DFT results

Calculations on CsNpVCl6 (P312, #149) with r2SCAN+U yield a ΔEf of -2.1 eV per atom.
With DFT-r2SCAN, we obtain for Ba5Pt2 (C2/c, #15) a ΔEf of -0.6 eV per atom.
Calculations on Mn2TiSe3 (Pm, #6) with r2SCAN+rVV10 yield a ΔEf of -0.9 eV per atom.
Calculations on MgZnSnSe4 (I-4) with r2SCAN+rVV10 yield a ΔEf of -0.8 eV per atom.
With r2SCAN+rVV10, we obtain for Hf3Bi2Te2 (C2/m, #12) a ΔEf of -0.5 eV per atom.
With r2SCAN+U, we obtain for Fe2PaVO8 (I-4m2, #119) a ΔEf of -2.2 eV per atom.
Calculations on Sc2CuGe2 (C2/m, #12) with DFT-r2SCAN yield a ΔEf of -0.7 eV per atom.
Calculations on Mg2Pt2Zn3 (C2/m) with DFT-r2SCAN yield a ΔEf of -0.6 eV per atom.
Calculations on I2BrCl (Cmc2_1, #36) with r2SCAN+rVV10 yield a ΔEf of -0.1 eV per atom.
With r2SCAN+rVV10, we obtain for C14H28MnN2O12S2 (P-1) a ΔEf of -0.6 eV per atom.
Calculations on Nb2PdTe5 (C2/m, #12) with r2SCAN+rVV10 yield a ΔEf of -0.5 eV per atom.
Calculations on pyrochlore Y2Rh2O7 with DFT-r2SCAN yield a ΔEf of -2.3 eV per atom.
Calculations on MgTi5Ir6 (Immm, #71) with DFT-r2SCAN yield a ΔEf of -0.9 eV per atom.
Calculations on niobium disulphide (NbS2) (R-3m, #166) with r2SCAN+rVV10 yield a ΔEf of -1.2 eV per atom. When NbS2 (phase not stated) is measured, the formation enthalpy is -1.23 eV/atom (298.15 K).
Calculations on HfFe2P2 (I4/mmm) with DFT-r2SCAN yield a ΔEf of -0.7 eV per atom.
With DFT-r2SCAN, we obtain for Ba2Mg12Ag5 (R-3m, #166) a ΔEf of -0.1 eV per atom.
Calculations on Rb6O(AsO4)Cl (F-43m) with r2SCAN+rVV10 yield a ΔEf of -1.7 eV per atom.
Calculations on HfTaNi6 (P-6m2, #187) with DFT-r2SCAN yield a ΔEf of -0.4 eV per atom.
With r2SCAN+rVV10, we obtain for FrAgThTe3 (Cmcm, #63) a ΔEf of -1.2 eV per atom.
With r2SCAN+U+rVV10, we obtain for C6H18N2O10Te2V2 (P2_1/c, #14) a ΔEf of -0.8 eV per atom.
With DFT-r2SCAN, we obtain for BaCoRuGe2 (I-4m2, #119) a ΔEf of -0.4 eV per atom.
With DFT-r2SCAN, we obtain for MgAg6Al2 (C2/c) a ΔEf of -0.1 eV per atom.
Calculations on Rh3Cu5 (Cmmm) with DFT-r2SCAN yield a ΔEf of 0.1 eV per atom.
With r2SCAN+rVV10, we obtain for NaTl5I6 (C2/m, #12) a ΔEf of -0.8 eV per atom.